First-principles data

[r²SCAN] CsPbBr2I (space group Amm2, No. 38): mean electron effective mass = 0.19 m_e
[GGA-PBE] ordered Ge0.125Si0.875C (space group R3m, No. 160), +1.6% biaxial strain in the (0001) plane: mean electron effective mass = 0.44 m_e
[GGA-PBE] TiWO5 (space group Pmn2_1, No. 31): mean electron effective mass = 0.75 m_e
[PW91] Ga2SeS, sheet, +2% uniaxial strain along a shortest lattice vector: mean electron effective mass = 0.19 m_e
[r²SCAN] ordered Sc0.6In0.4N (space group C2/m, No. 12): mean electron effective mass = 0.58 m_e
[rVV10] GeSb2S2Te2, freestanding sheet, -1.6% biaxial strain in its plane: mean electron effective mass = 0.31 m_e
[r²SCAN] GaScO3 (space group R32): mean electron effective mass = 0.48 m_e
[revTPSS] monoclinic WO3 (space group P21/c), +1.6% uniaxial strain along [001] (remark: doubtful: the cells may differ in a second way, such as a distortion that only some of them made, so their differences needn't come from the stated change): mean electron effective mass = 0.39 m_e; vs measured: unstrained WO3 (P21/c): electron mass = 0.9 m_e (298 K, approximate value)
[PW91] alumina (space group P3_121, No. 152): mean electron effective mass = 0.41 m_e
[LDA] ordered W0.25Mo0.75Te2 (space group Imm2, No. 44) (remark: doubtful): mean electron effective mass = 0.48 m_e
[GGA-PBEsol] BeCaO2 (space group I-42d, No. 122) (remark: doubtful): mean electron effective mass = 2.83 m_e
[GGA-PBEsol] ordered Hf0.5Zr0.5Se2, freestanding sheet, -1.2% uniaxial strain in its plane, at right angles to a shortest lattice vector (remark: doubtful: the gap is so narrow that the bands may be inverted): mean electron effective mass = 0.27 m_e
[SCAN] cubic PbZrO3 (space group Pm-3m): mean electron effective mass = 0.28 m_e
[r²SCAN] HfSn2SiO8 (space group Pmmm), +1% biaxial strain in the (001) plane: mean electron effective mass = 0.30 m_e
[GGA-PBE] germanium nitride (space group P31c, No. 159), +1.5% biaxial strain in the (0001) plane: mean electron effective mass = 0.25 m_e
[GGA-PBE] Pb2ZrSnO6 (space group Amm2, No. 38): mean electron effective mass = 0.46 m_e